Simulation summary

We ran DFT (r2SCAN) on ordered In$_{0.5}$Ga$_{0.5}$Pd (Cmcm) and found that its volume is 16 Å³/atom.